Calculated properties

α-cristobalite SiO2(101) surface with 4.9 single silanol groups per nm², band of the bend of OH bonded to Si (mixed with the motion of the slab's own bonds; Si-O stretch of OH bonded to Si; the higher in wavenumber of 2 such; 3 modes per cell) at the reacting site before the step O-H* + Mo(NtBu)2(NMe2)2 → O-Mo(NtBu)2(NMe2)* + HNMe2, cell covering 1.6 square nanometres / r2SCAN+rVV10 / fraction of the band's vibrational character from the assigned motion 60 %